Task: estimate the r2SCAN meta-GGA result for antiperovskite Co3MgC.
Answer: net moment 0.00 μB/atom

Q: What does r2SCAN meta-GGA give for Ir3Ba2O8 (C2/m, #12)?
A: The net moment is 0.23 μB/atom.

Q: What does r2SCAN meta-GGA give for MgB4 (Pnma)?
A: The net moment is 0.00 μB/atom.

Task: estimate the rev-vdW-DF2 result for Ge2SeS (Pmc21).
Answer: net moment 0.00 μB/atom

Task: estimate the r2SCAN+rVV10 result for Bi2Ca3O (Cmcm, #63).
Answer: net moment 0.00 μB/atom

Task: estimate the r2SCAN+rVV10 result for TmNiI (P-3m1) (remark: 4f moments left out; the magnetic order is undecided).
Answer: net moment 0.04 μB/atom

Q: What does r2SCAN meta-GGA give for Ti2Li6O7 (C2/c, #15)?
A: The net moment is 0.00 μB/atom.

Task: estimate the r2SCAN meta-GGA result for Ga2Fe5Si (Pmmn, #59).
Answer: net moment 0.00 μB/atom